Computed values

[PBEsol rigid separation] TiC/2.1 nm HfO₂/0.5 nm SiO₂ (O-plane vacancies: 3, contact-plane vacancies: 4, 2nd plane: 3 N): ideal work of separation = 9.74 J/m²
[DFT (PBEsol)] CoSi2 on Si, type B, 1/3 Sb in plane 2, doped to 3 × 10²⁰ cm⁻³: ideal work of separation = 2.85 J/m², depth at which the Fermi level lies in the slab's own bands = 0.00 eV
[VASP (PBEsol)] Σ5(310) grain boundary in silver with co-segregated copper and yttrium: ideal work of separation = 2.39 J/m², segregation energy E_seg = -0.698 eV per solute, dilation perpendicular to the boundary plane = 1.65 Å
[DFT (PBEsol)] Rh/Ge(110) interface with an interlayer of 1 atomic layers of ZnS: ideal work of separation = 1.58 J/m²